diamond cubic silicon, Au at a substitutional site (Au_{Si}), charge 0, spin 1/2, about C1 symmetry, nucleus: Si with 3 Si at 2.33 to 2.38 Å and 1 Au at 2.44 Å, 3.97 Å from the atom with the most spin
functional: r2SCAN on HSE06 geometries
remark: not the lowest state that a search found; the ground state is unsure
integrated spin magnetization in the atom's Voronoi volume: 0.165 electrons